HSE06 gives Cu2Al2Se3S [C2] a computed band gap of 2.46 eV.